Computed values

[HSE06 hybrid DFT] BrI3Na2Sn (I4mm), pressurized to 6 GPa: computed bandgap energy = 0.33 eV